Calculated properties

Ba₂Au₃Pb in Pmm2, No. 25, on the lattice of Ba2Au3Ge; DFT (PBEsol) (remark: without LO-TO splitting); highest phonon wavenumber at q = 0 (without LO–TO splitting) 162 cm-1
Sc₂Se₃ in R3̄c, No. 167; DFT (PBEsol) (remark: without LO-TO splitting); highest phonon wavenumber at q = 0 (without LO–TO splitting) 294 cm-1
KSnAs in P3m1, No. 156; hybrid DFT (HSE06) (remark: without LO-TO splitting); highest phonon wavenumber at q = 0 (without LO–TO splitting) 219 cm-1
CoAgSn₄ in P4/mmm, No. 123; DFT (PBEsol) (remark: without LO-TO splitting); highest phonon wavenumber at q = 0 (without LO–TO splitting) 173 cm-1
1T-ZrTe₂, +1% uniaxial strain along [11-20]; r²SCAN+D3(BJ) (remark: without LO-TO splitting); highest phonon wavenumber at q = 0 (without LO–TO splitting) 216 cm-1
LaPdCuZn in R3m, No. 160, -3.6% biaxial strain in the (11-20) plane, other dimensions held; hybrid DFT (HSE06) (remark: without LO-TO splitting); highest phonon wavenumber at q = 0 (without LO–TO splitting) 215 cm-1
Hg₄Se₃S in Amm2, No. 38, -1.5% uniaxial strain along [010]; DFT (PBEsol) (remark: without LO-TO splitting); highest phonon wavenumber at q = 0 (without LO–TO splitting) 239 cm-1
BaSnN in P4₂/mmc, No. 131; MACE-MPA-0 (machine-learned potential) (remark: without LO-TO splitting); highest phonon wavenumber at q = 0 (without LO–TO splitting) 433 cm-1
NaAgCdGeO₄ in I4̄, No. 82; DFT (r2SCAN) (remark: without LO-TO splitting); highest phonon wavenumber at q = 0 (without LO–TO splitting) 732 cm-1
AgSi₂P₃ in Imm2, No. 44; DFT (PBEsol) (remark: without LO-TO splitting); highest phonon wavenumber at q = 0 (without LO–TO splitting) 517 cm-1
Na₂SnCd₂Te₄ in C2/m, No. 12; DFT (r2SCAN) (remark: without LO-TO splitting); highest phonon wavenumber at q = 0 (without LO–TO splitting) 165 cm-1
LiCaBi in P63mc; PET-OMAD-S+D3(BJ) (machine-learned potential) (remark: without LO-TO splitting); highest phonon wavenumber at q = 0 (without LO–TO splitting) 309 cm-1
Cd₃Hg₂Se₂Te₃ in R3m, No. 160; DFT (r2SCAN) (remark: without LO-TO splitting); highest phonon wavenumber at q = 0 (without LO–TO splitting) 185 cm-1
AlB4N5 in Imm2, at 6 GPa; DFT (PBEsol) (remark: without LO-TO splitting); highest phonon wavenumber at q = 0 (without LO–TO splitting) 1159 cm-1
MgNa2SiSe4 in I-42m, on the lattice of MgAg2SiSe4; hybrid DFT (HSE06) (remark: without LO-TO splitting); highest phonon wavenumber at q = 0 (without LO–TO splitting) 448 cm-1
PtPbS in Pca2₁, No. 29; DFT (PBEsol) (remark: without LO-TO splitting); highest phonon wavenumber at q = 0 (without LO–TO splitting) 319 cm-1
NbTiC in Pmmn; PET-MAD-S 1.6 (machine-learned potential) (remark: without LO-TO splitting); highest phonon wavenumber at q = 0 (without LO–TO splitting) 637 cm-1
SrPtO3 in P63mc; DFT (PBEsol) (remark: without LO-TO splitting); highest phonon wavenumber at q = 0 (without LO–TO splitting) 639 cm-1
MoAs2 in C2/m, +2.25% shear strain between [001] and [010]; DFT (PBEsol) (remark: without LO-TO splitting); highest phonon wavenumber at q = 0 (without LO–TO splitting) 308 cm-1
Li₆S₂Se in I4/mmm, No. 139, +1.5% biaxial strain in the (001) plane, other dimensions held; DFT (r2SCAN) (remark: without LO-TO splitting); highest phonon wavenumber at q = 0 (without LO–TO splitting) 474 cm-1
InGa3N3As in P3m1; DFT (PBEsol) (remark: without LO-TO splitting); highest phonon wavenumber at q = 0 (without LO–TO splitting) 618 cm-1
ScCu4Cd in F-43m, -2.4% biaxial strain in the (110) plane; PET-MAD-S 1.6 (machine-learned potential) (remark: without LO-TO splitting); highest phonon wavenumber at q = 0 (without LO–TO splitting) 332 cm-1
TiPtAg in I4mm, on the lattice of TiNiAg; DFT (PBEsol) (remark: without LO-TO splitting); highest phonon wavenumber at q = 0 (without LO–TO splitting) 282 cm-1
CdSc₂SeTe₃ in P1, No. 1; DFT (PBEsol) (remark: without LO-TO splitting); highest phonon wavenumber at q = 0 (without LO–TO splitting) 272 cm-1